Within DFT-r2SCAN, a neutral interstitial helium atom (He$_{i}$) in rhombohedral LaTiO$_3$ in R-3c, no. 167 (30-atom host supercell, chemical potentials taken from the elemental phases) (remark: doubtful) is found to have a formation energy of 1.98 eV.
Within MACE-MPA-0 (machine-learned potential), the tetragonal ordered In$_{0.25}$Ga$_{0.75}$N (100) surface in I-42m, no. 121 (d$_{slab}$ = 9.3 Å) is found to have a surface energy of 1.98 J/m².
Within vdW-DF, a neutral zirconium-on-titanium antisite (Zr$_{Ti}$) (site 2 of 2) in trigonal ZrTi$_2$Sn$_2$S$_{10}$ in P3m1, no. 156 (45-atom host supercell, chemical potentials taken from the elemental phases) (remark: doubtful: it includes the strain energy of another functional's geometry) is found to have a formation energy of -0.76 eV.
The (001) surface of CuZrF6 in C2/m (12.4 Å film) was studied in DFT-HSE06, where its ionization energy equals 10.29 eV.